{"compound": "CaCoRhO4", "space_group": "Pnma", "method": "r2SCAN", "formation energy [eV/atom]": -1.8}